Calculated properties

HSE06 on r2SCAN geometries run on amorphous InGaZnO₄ cooled from the melt at 270 K/ps, In atom (bonded to 6 O; 3.25 Å from the defect) at an O vacancy (charge 0; the missing O was bonded to 1 In and 2 Zn; nearest metals Zn at 1.4 Å, In at 1.7 Å, Zn at 1.8 Å, In at 3.2 Å and Zn at 3.5 Å) (remark: such values missed their lab check, which had only other elements; a learned potential made the glass; the structure isn't a minimum in HSE06) finished: C_Q(¹¹⁵In) = 156 MHz
TASK on r2SCAN geometries run on ZnO in the P63mc structure containing 8.8×10²⁰ antimony impurities per cubic centimeter on 2.08% of the zinc lattice positions, periodically repeated neutral impurity with 3m point symmetry, at the pure host's r2SCAN lattice constants, SOC not included (remark: not checked against measurements; another form is close in energy, and other methods may prefer it) finished: mean energy of the Sb p level in the conduction band (above the valence band edge) = 3.94 eV, bottom of the Sb p level in the conduction band (above the valence band edge) = 3.90 eV, top of the Sb p level in the conduction band (above the valence band edge) = 4.00 eV, filling of the Sb p level in the conduction band = 0.0 %, share on Sb of the Sb p level in the conduction band = 37 %
r2SCAN+rVV10 run on one Ti atom on free-standing pristine monolayer 1T-PtSe2, at the transition state for passing through finished: deformation energy of the sheet = 3.59 eV
CCSD(T)//ωB97X-D3(BJ) run on the gas-phase dissociative electron attachment e⁻ + TaMeCl3 → TaCl3⁻ + CH3 (remark: not checked against measurements; a ground state's spin is unsure) finished: 0 K thermochemical threshold energy = 1.45 eV
PBEsol ΔSCF on r2SCAN+rVV10 geometries run on amorphous Al2O3 with 7.2 OH per nm², N atom (bonded to 2 C and Si) of intact adsorbed SiH2(NMe2)2, coverage 0.90 per nm² (remark: its lab check passed, but had no case like this; one small patch, and a learned potential made the glass; the surface is metastable, as it has a lower form) finished: E_B(N 1s) (adsorbate-free surface E_vac = 0, calibrated to one experimental line) = 404.44 eV
ωB97M-V/SMD//B3LYP-D4 with no outer waters run on aqueous [In(C₆H₅N₃)(H₂O)₅]³⁺ ion, octahedral, singlet, ligand bound by 1 ring N, protonated at ring N; ligand, in any protonation state: benzotriazole finished: E_HOMO = -9.532 eV, E_LUMO (possibly a diffuse state) = -0.109 eV, ΔG_solv (implicit solvent) = -1753.6 kJ mol⁻¹, electric dipole moment with respect to the center of mass = 16.51 D
ωB97M-V//ωB97X-D3(BJ) run on gaseous HfCl3(OAc), name: (acetato)trichlorohafnium finished: chlorine 3p content of the orbital vacated by vertical electron removal = 99 %, RMS radius of the orbital vacated by vertical ionization = 2.3 Å
ωB97X-D3(BJ) run on gaseous FeOCl2⁻, sextet, anion of: dichlorooxoiron finished: zero-point energy correction = 0.120 eV
optB88-vdW//r2SCAN+rVV10 run on bare Cu(111), inhibitor layer of acetic acid (bound by AcOH → C2H3O2* + ½ H2), 1.48 nm² cell (remark: r2SCAN+rVV10 missed its lab check on layers' densities and losses) finished: incremental reaction energy per molecule from 4.7 to 5.4 molecules per nm² = -0.74 eV, incremental reaction energy per molecule from 5.4 to 6.1 molecules per nm² = -0.86 eV, incremental reaction energy per molecule from 6.1 to 6.7 molecules per nm² = -0.53 eV, incremental reaction energy per molecule from 6.7 to 7.4 molecules per nm² = 0.62 eV
ωB97M-V//ωB97X-D3(BJ) run on HNC⁺ → H⁺ + CN in the gas phase, parent molecule: hydrogen isocyanide (remark: not checked against measurements) finished: reaction energy for dissociation at 0 K = 6.37 eV
rev-vdW-DF2//r2SCAN+rVV10 run on atomic O adsorbed on fluorinated anatase TiO2(001), with 4.7 terminal F per nm², areal density of adsorbates: 0.78 nm⁻² (remark: not checked against measurements; the real surface's reconstruction is left out) finished: binding energy to the surface (negative if bound) = -2.32 eV, adsorption energy E_ads, with ½ E(O₂) as the adsorbate reference = 0.76 eV
r²SCAN run on Zr vacancy on Al-terminated D023 Al3Zr(112), most stable bulk-truncated termination (remark: not checked against measurements) finished: E_form^eff (T = 300 °C, vs. bulk crystal at exact stoichiometry) = 1.29 eV